First-principles data

According to r2SCAN, a regular O atom near the interface of amorphous Al2O3 on amorphous In3GaZn2O8 (3.9 Å into the amorphous In3GaZn2O8 from interface 1, total charge +1, reaction: O-H → H on another O, sought towards the channel's middle) (remark: one path at one site in one model; may include a change elsewhere in the stack; the products have a lower arrangement; only H's modes are counted, with one too many at the saddle; not checked against measurements) has a zero-point energy correction to the forward activation energy, with hydrogen of -0.008 eV, a change in forward barrier height due to zero-point energy, deuterated of -0.005 eV, a zero-point energy correction to the reverse barrier for hydrogen of -0.009 eV, a change in reverse barrier height due to zero-point energy, D case of -0.006 eV, a zero-point energy of the products minus that of the reactants, with hydrogen of 0.001 eV and a ZPE correction to the reaction energy (D) of 0.001 eV.